Calculated properties

Experimentally, ZnTa2O6 (Pbcn) has a band gap of 4.36 eV. When trirutile zinc tantalate is calculated with hybrid DFT (HSE06), the calculated band gap is 4.51 eV.
We ran hybrid DFT (HSE06) on LiY2CuSe4 (Pm) and found that its calculated band gap is 2.25 eV.
When silicon(II) sulfide (Pnma) is calculated with hybrid DFT (HSE06), the calculated band gap is 0.00 eV.
We ran DD-RSH-CAM with spin-orbit coupling on YBS3 (Pna21) and found that its calculated band gap is 3.69 eV.
We ran hybrid DFT (HSE06) on TlBiO2Br2 (Pmmn) and found that its calculated band gap is 1.79 eV.
We ran hybrid DFT (HSE06) on Mo3B2Se9 (P-62m) and found that its calculated band gap is 1.16 eV.
We ran hybrid DFT (HSE06) on KBa2IO6 (Fm-3m) and found that its calculated band gap is 4.97 eV.
We ran r2SCAN+rVV10 on TiAsS (Immm) and found that its calculated band gap is 0.00 eV.
When Ba3Pt3F16 (P-1) is calculated with GW (G0W0 from HSE06), the calculated band gap is 5.63 eV.
When La3NbSb5 (P63/mcm) is calculated with hybrid DFT (HSE06), the calculated band gap is 0.00 eV.
As measured, Sn2SbS2I3 (orthorhombic, Cmcm) has a band gap of 1.5 eV. When Sn2SbS2I3 (Cmc2_1) is calculated with hybrid DFT (HSE06), the calculated band gap is 1.36 eV.
When Pb2LuNbO6 (R3) is calculated with hybrid DFT (HSE06), the calculated band gap is 4.10 eV.
When LaFeO4 (I4_1/amd) is calculated with DFT (r2SCAN), the calculated band gap is 0.85 eV.
Experimentally, SnSe (Pnma) has a band gap of 0.9 eV (orthorhombic). When alpha-tin(II) selenide is calculated with hybrid DFT (HSE06), the calculated band gap is 0.87 eV.
When FeCo3 (Pm-3m) is calculated with DFT (PBE), the calculated band gap is 0.00 eV.
We ran DFT (r2SCAN) on YFe3NiB (P6/mmm) and found that its calculated band gap is 0.00 eV.
When ordered Ga0.5Al0.5As (R3m) is calculated with r2SCANh, the calculated band gap is 2.00 eV.
As measured, HgCl2 (Pnma) has a band gap of 4.4 eV. We ran hybrid DFT (HSE06) on HgCl2 (Cmc21) and found that its calculated band gap is 4.01 eV.
We ran hybrid DFT (HSE06) on TlAg3S2 (R-3m) and found that its calculated band gap is 1.35 eV.
When cristobalite-type boron orthophosphate (I-4) is calculated with PBE0, the calculated band gap is 10.25 eV.
We ran DFT (r2SCAN) on Nb4NiP (P4/mcc) and found that its calculated band gap is 0.00 eV.
We ran an optimally tuned hybrid with spin-orbit coupling on Tl2PdCl6 (Fm-3m) and found that its calculated band gap is 2.39 eV.
We ran DD-r2SCANH with spin-orbit coupling on K2ZnCl2F2 (I4/mmm) and found that its calculated band gap is 8.47 eV.
We ran hybrid DFT (HSE06) on lithium perchlorate (F-43m) and found that its calculated band gap is 7.80 eV.